Computed values

Calculations on CaO (-1.6% [111] uniaxial strain) with rigid-ion Morse (force field) yield an energy relative to the unstrained structure of 1.296 meV atom⁻¹ and a uniaxial stress (+ tensile, − compressive) of -1.868 GPa.
Calculations on Ag2Ga3 [P-3m1, #164] with DFT-PBEsol (remark: without LO-TO splitting) yield a highest-frequency Γ mode without LO–TO splitting of 172 cm^-1.